Crystal & Space group & System & Method & Energy relative to the ordered Pm structure [meV atom⁻¹] \\
\hline
monoclinic MgZnO2 & Cm & Cm ordered phase & SevenNet-0 (machine-learned potential) & -0.659 \\